Calculated properties

When O interstitial near the o-HfO₂(100)/a-SiO₂ interface (1.2 Å into the amorphous SiO2 from interface 1, bonded to 2 O at charge +2, bonded to 1 Hf + 1 Si at charge -2) is calculated with HSE06 hybrid DFT (remark: one site in one model), the net spin moment (charge state 0) is 0.00 μB, the length of the O atom's shortest bond, to O (charge state 0) is 1.440 Å and the intrinsic atomic orbital (IAO) charge of the O atom (charge state 0) is -0.45 e.

We ran HSE06 hybrid DFT on a pair made of the B vacancy and Hf incorporated on the B sublattice in cubic boron nitride (in the lowest form on its migration path) (remark: not checked against measurements) and found that its lowest principal value of the elastic dipole (positive if it expands the crystal) (charge -2, Fermi level at the valence band top) is 16.7 eV, its middle principal value of the elastic dipole (positive if it expands the crystal) (charge -2, Fermi level at the valence band top) is 47.6 eV and its highest principal value of the elastic dipole (positive if it expands the crystal) (charge -2, Fermi level at the valence band top) is 59.5 eV.

We ran r2SCAN meta-GGA on the recoil ejection of H2S from the surface of zinc-blende ZnS(110), with one H2S for each top Zn, a third of them split into SH and H (kick along the outward normal to the group H2S as a whole, which has 1 S-Zn bond to the surface and whose S lies 0.76 Å below the highest atom, 1.22 nm² cell at 0 K) and found that its length of its S-Zn bond to the surface (before the kick) is 2.47 Å, its mean S-H bond length within the group (before the kick) is 1.37 Å, its total Bader charge of the group (before the kick) is 0.06 e, its Bader charge of the kicked S (before the kick) is -0.15 e and its mean Bader charge of the Zn bonded to it (before the kick) is 0.92 e.

We ran r2SCAN meta-GGA on an O atom (bonded to 1 In and 3 Zn; to 1 In and 2 Zn without the defect; 3.65 Å from the defect) at interstitial H (charge -1; as a hydroxyl; nearest metals Zn at 2.5 Å, In at 2.5 Å, Zn at 2.5 Å, Zn at 2.6 Å and In at 2.7 Å) in amorphous In-Ga-Zn-O (In:Ga:Zn = 2:1:3) (remark: not checked against measurements; a learned potential made the glass; it may ionize in a larger cell; metals trap two of the electrons, and in HSE06 such forms are almost never as stable as charge +1; without the cell's charged background, about 0.2 eV higher per unit of positive charge; with the core hole its sign may differ) and found that its initial-state O 1s binding-energy shift (relative to its element's mean in the defect-free film) is 0.04 eV and its initial-state O 1s binding-energy shift (relative to the same atom without the defect) is 0.13 eV.

When adsorbed Al(C₂H₅)₃Cl → adsorbed Al(C₂H₅)₃ + adsorbed Cl on η2-CuAl(001) with Al/Cu termination, lattice axes labelled so that b < c < a is calculated with harmonic transition-state theory on r²SCAN+rVV10//rev-vdW-DF2 (remark: the same calculation in rev-vdW-DF2 missed its lab check on barriers; only an estimate, as no saddle converged), the log10 of the forward rate constant in s⁻¹ (200 °C) is 4.1, the log10 of the forward rate constant in s⁻¹ (300 °C) is 5.7, the log10 of the forward rate constant in s⁻¹ (400 °C) is 6.8 and the log10 of the backward rate constant in s⁻¹ (300 °C, per site at unit coverages) is 3.5.

We ran PBEsol ΔSCF on r²SCAN geometries on a Ru atom (bonded to 9 Ru at 2.56 to 2.73 Å and 1 Al at 2.60 Å; in the electrode's outer plane) in a stack of a-Al₂O₃ between ruthenium (0001) contacts (remark: atoms' shifts narrowly missed their lab check; one small model of the interface; the stack has a lower, rebuilt form) and found that its difference of the Ru 3d binding energy from that of gaseous RuO4 (the solid's counted from the Fermi level, and the gas's from the vacuum level) is -15.03 eV, its core-level Ru 3d binding-energy shift (relative to the mean line inside the electrode) is -0.45 eV, its initial-state part of the Ru 3d shift (relative to the mean line inside the electrode) is -0.41 eV and its final-state (screening) part of the Ru 3d shift (relative to the mean line inside the electrode) is -0.04 eV.

We ran rev-vdW-DF2 on an ordered monolayer of the alkyne C14H26 (R-C≡CH → RCC* + ½ H2, R = dodecyl) on pristine (111) facet of Au (remark: this kind of calculation missed its lab check; without the herringbone reconstruction) and found that its packing density with the lowest energy per molecule (out of 3.92, 4.58 and 5.49) is 5.49 molecules/nm².

When F on O's site next to Zr on Al's site in α-Al2O3 (R-3c) (charge +1, spin 1/2, about C1 symmetry, nucleus: O with 3 Al at 1.83 to 1.99 Å and 1 Zr at 2.16 Å, 2.16 Å from the atom with the most spin) is calculated with DD-PBE0 on HSE06 geometries, the isotropic ¹⁷O hyperfine coupling a is -2.24 MHz, the axial ¹⁷O hyperfine coupling b (A∥ = a + 2b) is -5.26 MHz, the quadrupole coupling eQVzz/h of ¹⁷O is 2.68 MHz and the net spin on the atom (in its Voronoi cell) is 0.051 electrons.

We ran a mean-field microkinetic model on r²SCAN+rVV10//rev-vdW-DF2 (worse than guessing on published processes) on thermal ALD of copper on Cu(111) from Cu(acac)(P(CH₃)₃) then O₃ (doses: 10 Pa for 2 s then 100 Pa for 10 s, with 5 s purges, acac: acetylacetonate) (remark: this model missed its lab check; the growth of metal is probably false, as such processes give oxides; the model has no sink for the precursor's carbon, so any that stays limits growth; saturation is unsure, as dense layers rebuild the surface; unlimited, CVD-like growth from an endless supply of gas, with solid C favoured) and found that its net Cu growth per cycle (100 °C) is 7.5 atoms/nm², its net Cu growth per cycle (300 °C) is 85 atoms/nm² and its net Cu growth per cycle (400 °C) is 230 atoms/nm².

When rhodium interstitial in amorphous AlN (mean over cells' lowest sites) is calculated with r²SCAN+rVV10 on r²SCAN geometries (remark: not checked against measurements; a learned potential made the glass; charge or spin leaves the guest in some cells), the transition level above valence band (+2/+1) is 0.03 eV.

When a (V_O + 2F) defect near the interface of amorphous Al₂O₃ with a MoS₂ monolayer (1.5 Å into the amorphous Al2O3 from interface 1) is calculated with r²SCAN+rVV10 (remark: one site in one model; includes a wider rearrangement of the stack; a lower structure may be missing; not checked against measurements), the binding energy (positive if bound) relative to 2 free F atoms (Fermi level at the VBM of monolayer MoS2) is 7.82 eV, the binding energy (positive if bound) relative to 2 free F atoms (Fermi level at mid-gap of monolayer MoS2) is 9.55 eV and the binding energy (positive if bound) relative to 2 free F atoms (Fermi level at the CBM of monolayer MoS2) is 11.28 eV.

We ran harmonic transition-state theory on RPBE//rev-vdW-DF2 on the reaction MoH2(EtCp)2* → MoH(EtCp)2* + H* on Mo(110) precovered with 9.1 H per nm² (1.75 nm² cell) (remark: may be too fast, as any rise to the separated fragments isn't counted) and found that its log10 of the reaction probability per collision from the gas (300 °C, if the layer doesn't block it) is 0.0.

When N on O's site next to Sc on Hf's site in monoclinic HfO2 (P21/c) (charge +1, spin 1/2, on the O site with 3 Hf at a mean 2.08 Å, about C1 symmetry, nucleus: Sc with 6 O at 2.05 to 2.26 Å and 1 N at 2.13 Å, part of the defect, 2.13 Å from the atom with the most spin) is calculated with HSE06 hybrid DFT (remark: transition-metal guests' couplings missed their lab check), the isotropic ⁴⁵Sc hyperfine coupling a is -5.85 MHz and the axial ⁴⁵Sc hyperfine coupling b (A∥ = a + 2b) is 1.48 MHz.

We ran DD-r²SCAN + one-dimensional multiphonon theory with HSE06 coupling on a pair made of the Zr vacancy and the O vacancy in ordered Hf₀.₅Zr₀.₅O₂ (Pc, no. 7) (on the O site with 1 Hf + 2 Zr neighbours at a mean 2.11 Å, net spin 1 μB at charge -1 and 0 μB at charge -2) (remark: one charge is never the lowest (negative U); the carrier changes its orbital on the way; the host also self-traps holes; from an extrapolated curve; near or past the s-wave limit, so it only shows fast capture; such values missed their lab check badly, and real capture can be far faster) and found that its direct multiphonon capture cross-section at 300 K (hole capture at charge -2) is 7.5e-14 cm².

We ran RPBE on r²SCAN geometries on a substitutional Y atom in tungsten (W) (Im3̄m, no. 229) (remark: not checked against measurements) and found that its solution energy (against bulk Y) is 2.13 eV.

We ran optB88-vdW on rev-vdW-DF2 geometries on an ordered monolayer of the thiol C18H38S (R-SH → RS* + ½ H2, R = octadecyl) on pristine (0001) facet of Ti (4.49 molecules per nm², 1 per cell) (remark: not checked against measurements; r2SCAN+rVV10's magnetism here may be an artefact; noisy by about 0.05 eV) and found that its work function of the uncoated surface is 4.58 eV.

We ran r2SCAN meta-GGA on an H atom (neighbours Ga at 1.68 Å (which has 4 O), Zn at 1.71 Å (4 O), Zn at 2.20 Å (4 O); nearest O at 2.38 and 2.41 Å) at an O vacancy holding one H (charge 0; as H on metal; the missing O was bonded to 2 Ga and 2 Zn; nearest metals Ga at 1.8 Å, Zn at 1.8 Å, Zn at 2.5 Å, Ga at 2.6 Å and Zn at 3.3 Å) in amorphous In-Ga-Zn oxide (In:Ga:Zn = 1:1:4) (remark: not checked against measurements; a learned potential made the glass; it may ionize in a larger cell; this form is never the stable one in HSE06) and found that its isotropic ¹H hyperfine coupling is 10 MHz, its principal ¹H hyperfine value (smallest in size) is 8.8 MHz, its principal ¹H hyperfine value (middle in size) is 9.3 MHz and its principal ¹H hyperfine value (largest in size) is 11.8 MHz.

We ran optB86b-vdW on a ZrSSe/SnS₂ van der Waals bilayer in AbC AbC stacking, upper ZrSSe layer with Se facing SnS₂, S facing vacuum and Zr in between (sites lettered from the bottom, anions in capitals, strained to a common lattice) (remark: not checked against measurements) and found that its valence band maximum relative to the vacuum above is -5.932 eV and its conduction band minimum relative to the vacuum above is -5.449 eV.

When a Hf atom (bonded to 7 O at 2.03 to 2.57 Å; 3.7 Å from the defect's centre; 1.0 Å into the orthorhombic Hf0.5Zr0.5O2 from the interface) at an O vacancy with added 2 H (charge +4; 0.7 Å into the amorphous SiO2 from the interface) in a stack of amorphous SiO₂ with an orthorhombic Hf₀.₅Zr₀.₅O₂(100) overlayer is calculated with HSE06 ΔSCF (remark: atoms' shifts narrowly missed their lab check; one small model of the interface; the alloy is an ordered stand-in; the passivant doesn't stay bonded at the defect; the frozen core made Hf's shifts 21% too large in test molecules), the core-level Hf 4f binding-energy shift (relative to the same atom without the defect) is 1.47 eV.

We ran r²SCAN+rVV10 on the reaction F* + H* → HF(g) (recombinative desorption) at facing atoms of two dimer rows (Si-F and Ge-H) on otherwise H-terminated Si(001)-(2×1) (2.36 nm² cell) and found that its change in the cell's outward dipole (at the transition state, from the surface before the step) is 0.07 e Å, its Hirshfeld charge of the reacting Ge atom (at the transition state) is -0.09 e, its Hirshfeld charge of the reacting Si atom (at the transition state) is 0.17 e, its Hirshfeld charge of the reacting F atom (at the transition state) is -0.12 e and its Hirshfeld charge of the reacting H atom (at the transition state) is 0.10 e.

When Ca in solid solution in zirconium mononitride (ZrN) (Fm3̄m, no. 225) (rich limits set by the pure elements or spontaneous vacancies, ignoring other compounds) is calculated with r2SCAN meta-GGA (remark: this method missed its lab check), the equilibrium activation energy of diffusion by Zr vacancies, from its most stable site (Zr-rich) is 6.66 eV and the equilibrium activation energy of diffusion by Zr vacancies, from its most stable site (N-rich) is 4.44 eV.

When an O vacancy with 2 N in place of 2 O beside it near the interface of amorphous HfO2 on amorphous In2O3 (0.6 Å into the amorphous In2O3 from interface 1) is calculated with r2SCAN meta-GGA (remark: one site in one model; a metastable level in HSE06; the glass itself may hold the carrier; includes a wider rearrangement of the stack; an unsure charge correction; the same calculation in HSE06 missed its lab check), the transition level above valence band of amorphous In2O3 (+6/+5) is 0.99 eV.

When Ge on Y's site next to interstitial H in cubic Y2O3 (Ia-3) (charge +2, on the Y site with 6 O at 2.25 to 2.33 Å, atom: Y with 6 O at 2.22 to 2.42 Å and 1 H at 2.33 Å, 2.3 Å from the defect) is calculated with r²SCAN ΔSCF (remark: such values missed their lab check, which had only other elements), the core-level Y 3d binding-energy shift (relative to the same site in the perfect crystal) is 0.71 eV, the core-level Y 3d binding-energy shift (relative to the mean over Y's sites in the perfect crystal) is 0.69 eV, the initial-state part of the Y 3d shift (relative to the same site in the perfect crystal) is 0.72 eV and the final-state (screening) part of the Y 3d shift (relative to the same site in the perfect crystal) is -0.01 eV.

We ran HSE06 on r²SCAN geometries on an O atom (bonded to 1 In and 2 Ga; 3.45 Å from the defect) at interstitial H (charge +1; as a hydroxyl; nearest metals Ga at 2.5 Å, In at 2.6 Å, In at 2.8 Å, In at 3.1 Å and In at 3.3 Å) in amorphous In-Ga-Zn oxide (In:Ga:Zn = 3:2:1) (remark: such values missed their lab check; a learned potential made the glass) and found that its quadrupole coupling C_Q of ¹⁷O is -4.64 MHz.

When an O atom (bonded to 3 Ga; 2.28 Å from the defect) at an O vacancy holding two H (charge +2; as one H on metal and a hydroxyl; the missing O was bonded to 1 In, 1 Ga and 1 Zn; nearest metals Ga at 2.1 Å, Zn at 2.2 Å, In at 2.7 Å, Ga at 2.8 Å and Zn at 3.1 Å) in amorphous In-Ga-Zn oxide (In:Ga:Zn = 1:4:1) is calculated with r2SCAN meta-GGA (remark: not checked against measurements; a learned potential made the glass; without the cell's charged background, about 0.2 eV higher per unit of positive charge; with the core hole its sign may differ), the initial-state O 1s binding-energy shift (relative to its element's mean in the defect-free film) is 0.57 eV and the initial-state O 1s binding-energy shift (relative to the same atom without the defect) is 0.19 eV.

We ran r²SCAN on HSE06 geometries on a pair made of Li incorporated on the Ga sublattice and In incorporated on the Ga sublattice in gallium(III) nitride (GaN) (charge -1, spin 1/2, about Cs symmetry, nucleus: Ga with 4 N at 1.93 to 1.96 Å, 1.94 Å from the atom with the most spin, mean of 2 alike) (remark: the isotropic part lacks core polarization; in a test radical the isotropic part was over 25% off the all-electron value) and found that its isotropic ⁶⁹Ga hyperfine coupling a is -90.7 MHz and its axial ⁶⁹Ga hyperfine coupling b (A∥ = a + 2b) is -0.55 MHz.

When a vacancy of O in ZrSiO4 (I41/amd) (charge +1, spin 1/2, about Cs symmetry, nucleus: O with 1 Si at 1.61 Å and 2 Zr at 2.15 to 2.30 Å, 1.61 Å from the atom with the most spin, mean of 2 alike) is calculated with r²SCAN on HSE06 geometries (remark: this charge is never the stable one; in a test radical the isotropic part was over 25% off the all-electron value), the isotropic ¹⁷O hyperfine coupling a is -31.6 MHz and the axial ¹⁷O hyperfine coupling b (A∥ = a + 2b) is -9.34 MHz.

We ran HSE06 hybrid DFT on interstitial O near the interface of SiO2 on the polar faces of 4H-SiC (model 3) (5.6 Å into the 4H-SiC from interface 1, the Si face, (0001), of 4H-SiC against SiO2, bonded to 1 C + 2 Si at charge +2, bonded to 4 Si at charge -2, Fermi level at the VBM of 4H-SiC, against O2 molecules) (remark: one site in one model; not checked against measurements) and found that its formation energy (charge 0) is 0.94 eV.

When C on O's site next to a vacancy of O in β-Ga2O3 (C2/m) (on the O site with 3 Ga neighbours at a mean 1.91 Å and the O site with 4 Ga neighbours at a mean 2.01 Å, net spin 1 μB at charge +1 and 0 μB at charge 0, in a metastable form at charge 0) is calculated with HSE06 hybrid DFT (remark: one charge is never the lowest (negative U); such barriers missed their lab check, and real ones can be far lower), the classical capture barrier from the configuration-coordinate curves (electron capture at charge +1) is 0.12 eV and the Marcus capture barrier (electron capture at charge +1) is 0.13 eV.

We ran r2SCAN meta-GGA on an In atom (bonded to 5 O; to 6 O without the defect; 2.61 Å from the defect) at an O vacancy (charge +2; the missing O was bonded to 3 In and 1 Zn; nearest metals In at 2.3 Å, In at 2.3 Å, In at 2.6 Å, Zn at 2.7 Å and In at 3.3 Å) in a-In-Zn-O (cation ratio In:Zn = 2:1) (remark: such values missed their lab check, which had only other elements; a learned potential made the glass; includes a lasting rearrangement of the glass) and found that its quadrupole coupling C_Q of ¹¹⁵In is 290 MHz and its field-gradient asymmetry η is 0.51.

We ran r²SCAN+rVV10 on rev-vdW-DF2 geometries on an ordered monolayer of the aminosilane C10H16F9NSi (O-H* + R-SiMe2(NMe2) → O-SiMe2R* + HNMe2, R = 1H,1H,2H,2H-perfluorohexyl) on hydroxylated α-quartz SiO₂(0001) (9.7 geminal silanols/nm²) (3.25 molecules per nm², 2 per cell) (remark: not checked against measurements) and found that its reaction energy per molecule (from the uncoated surface and the gas, negative if favourable) is -0.51 eV.

When an O atom (bonded to 3 Ga; 2.67 Å from the defect) at an O vacancy holding two H (charge 0; as two H on metals; the missing O was bonded to 2 In and 2 Ga; nearest metals Ga at 2.0 Å, Ga at 2.0 Å, In at 2.6 Å, In at 2.6 Å and Ga at 3.5 Å) in amorphous In-Ga oxide (In:Ga = 2:1) is calculated with LAK on r²SCAN geometries (remark: such values missed their lab check; a learned potential made the glass), the quadrupole coupling C_Q of ¹⁷O is 5.03 MHz.